Simulation summary

Calculations on the point defect V_S^{0} in wurtzite zinc sulphide [#186] (in the zinc-rich limit, using a cell of 36 atoms) with GGA-PBEsol yield a defect formation enthalpy ΔH_f of 2.14 eV.
With PET-OMat-S (machine-learned potential), we obtain for a neutral Al vacancy (site 1 of 2) in dhcp Al [P63/mmc] (36-atom cell, from the pure elements) a defect formation enthalpy ΔH_f of 0.50 eV.
Calculations on the point defect V_Cd^{0} in ZnCdS2 [#156] (36-atom cell, μ_i = μ_i(pure element)) with PET-OMat-S (machine-learned potential) yield a defect formation enthalpy ΔH_f of 3.50 eV.
With PBE+D3(BJ), we obtain for the point defect Zn_Mg^{0} in Zn3MgO4 [#6] (32-atom cell, μ_i = μ_i(pure element)) (remark: doubtful: it includes the strain energy of another functional's geometry) a defect formation enthalpy ΔH_f of 2.59 eV.